{"formula": "InGaZnO₄ with an amorphous structure", "case": "In atom (neighbours O at 2.08, 2.10, 2.12, 2.18 and 2.29 Å; nearest metal Ga at 3.12 Å), pristine, quenched model 1", "xc": "LAK ΔSCF on r2SCAN geometries", "remark": "not checked against measurements; a learned potential made the glass", "core-level In 3d binding-energy shift (relative to its element's mean in the defect-free film) [eV]": -0.24}